compound  case  theory  remark  result
hydroxylated monoclinic ZrO2(-111), with 4.5 bridging OH per nm²  band of the O-H stretch of OH bonded to two Zr (the higher in wavenumber of 2 such; one mode per cell) at the reacting site after the step O-H* + MoO2Cl2 → O-MoO2Cl* + HCl, 1.3 nm² cell  PBEsol  the product may have lower forms  average bond length for the stretching mode 0.969 Å
t-phase ZrO2 (P42/nmc) with 6.25% Y (cation-site basis) and 1.56% compensating O vacancies (O-site basis)  on a (001) polar-phase template at +1% epitaxial strain, in its own energetically favored orientation, one Zr30Y2O63 quasirandom configuration  PBEsol  the same calculation in r2SCAN+rVV10 missed its lab check  energy relative to the polar orthorhombic Pca2_1 film 18.0 meV per formula unit